DFT results

We ran MACE-MPA-0+D3(BJ) (machine-learned potential) on wurtzite CdO and found that its polycrystalline shear modulus in the Voigt-Reuss-Hill approximation is 15.60 GPa, its E_VRH is 44.41 GPa, its elastic stiffness coefficient c11 is 129.8 GPa, its elastic stiffness coefficient c12 is 99.82 GPa, its elastic stiffness coefficient c13 is 84.78 GPa and its elastic stiffness coefficient c33 is 96.36 GPa.